Calculated properties

Within r2SCAN, Sr2SbBr [R-3m] (remark: doubtful) is found to have an average electron effective mass of 0.30 m0.